the dipolar dissociation (DD) channel e⁻ + MgFCl → F⁻ + [MgCl]⁺ + e⁻ (gas phase) was studied in r2SCAN-D4//ωB97X-D3(BJ) (remark: not checked against measurements), where its 0 K thermochemical threshold energy equals 10.36 eV.